Simulation summary

SnSi3H, sheet, with F for the outermost H / DFT-LDA / electron affinity χ 6.35 eV
zincblende Si0.5Ge0.5(110) surface [F-43m], 7.9 Å film, hydrogen-capped / DFT (PBE) / electron affinity χ 3.35 eV
rhombohedral MoS2, 2D slab, 4 layers / r2SCAN+rVV10 (remark: doubtful) / electron affinity χ 4.53 eV; vs measured: MoS2 (P63/mmc): electron affinity 4 eV
WMoSe4 [Pmma], sheet, 4 layers / DFT-LDA / electron affinity χ 4.30 eV